Calculated properties

According to B3LYP, KCdP (P63/mmc) has a theoretical smallest direct gap of 1.270 eV.

According to PET-OMAD-S+D3(BJ) (machine-learned potential), Cs2PbClBr5 (I4mm) has a lowest optical phonon at the zone centre (negative if imaginary) of 31.17 cm⁻¹.

According to PBEsol, Na2TlSbSe4 (I-42m) (on the lattice of Na2TlPSe4) has a lowest optical phonon at the zone centre (negative if imaginary) of -33.38 cm⁻¹, a mean electronic relative permittivity of 7.630 and a long-wavelength refractive index (mean over directions) of 2.762.

At the EAM (force field) level, FeNiCu2 (I-4m2) shows a lowest optical phonon at the zone centre (negative if imaginary) of 174.8 cm⁻¹.